| Formula | Symmetry | Theory | Remark | Total energy with respect to the Cmmm structure [meV atom⁻¹] |
|---|---|---|---|---|
| CuAu-type InGaAs<sub>2</sub> | - | r²SCAN+D3(BJ) | doubtful: it includes the strain energy of another functional's geometry | -604.3 |
| ZnNi<sub>5</sub> | R32, no. 155 | MS-B86bl | doubtful: it includes the strain energy of another functional's geometry | 43.20 |
| triuranium octaoxide | P-31m, no. 162 | BEEF-vdW | doubtful: it includes the strain energy of another functional's geometry | 263.8 |
| CrCo<sub>5</sub> | P4/mmm, no. 123 | rev-vdW-DF2+SOC | doubtful: it includes the strain energy of another functional's geometry | 12.66 |
| TiNi<sub>5</sub> | C2/m, no. 12 | optB86b-vdW | doubtful: it includes the strain energy of another functional's geometry | 12.89 |